r²SCAN gives TlCr$_{2}$V$_{3}$S$_{8}$ in Cm, no. 8 a calculated E$_{g}$^dir of 0.37 eV.
HSE predicts that GeAsSe in Pnna has a calculated E$_{g}$^dir of 2.38 eV.
HSE predicts that NO$_{3}$I in P2$_{1}$, no. 4 has a calculated E$_{g}$^dir of 2.89 eV.
r²SCAN gives Li$_{2}$AuF$_{5}$ in C2/c, no. 15 a calculated E$_{g}$^dir of 2.31 eV.
r²SCAN gives NbVO$_{4}$ in P2$_{1}$2$_{1}$2$_{1}$, no. 19 a calculated E$_{g}$^dir of 0.29 eV.
r2SCAN+rVV10 gives europium hydroxide (Eu(OH)$_{3}$) in P$\bar{1}$, no. 2 a calculated E$_{g}$^dir of 0.56 eV.
HSE gives ordered Mg$_{0.5}$Cd$_{0.5}$GeP$_{2}$ in I$\bar{4}$, no. 82 a calculated E$_{g}$^dir of 2.15 eV.
PBE0 predicts that CsCO$_{2}$F in Cm, no. 8 has a calculated E$_{g}$^dir of 7.49 eV, a mass density of 2.98 g/cm^3 and a ΔE vs. competing phases of -22 meV per atom.
HSE gives TlRe$_{3}$Se$_{5}$ in P$\bar{1}$, no. 2 a calculated E$_{g}$^dir of 0.82 eV.
HSE gives BaAg2Sc2S5 in P4/mmm a calculated E$_{g}$^dir of 0.21 eV.
r²SCAN gives Sr$_{2}$CuO$_{2}$Br$_{2}$ in I4/mmm, no. 139 a calculated E$_{g}$^dir of 1.17 eV.
HSE predicts that Li$_{2}$ZrSiO$_{5}$ in P4/nmm, no. 129 has a calculated E$_{g}$^dir of 6.78 eV.
HSE gives MnScSb$_{2}$O$_{6}$ in P1, no. 1 a calculated E$_{g}$^dir of 2.57 eV.
HSE gives Na$_{3}$LaI$_{6}$ in R3, no. 146 a calculated E$_{g}$^dir of 4.52 eV.
HSE predicts that RbTiPS$_{5}$ in C2/m, no. 12 has a calculated E$_{g}$^dir of 2.28 eV.
HSE gives Cs$_{4}$BS$_{2}$I$_{3}$ in P$\bar{6}$2m, no. 189 a calculated E$_{g}$^dir of 3.73 eV.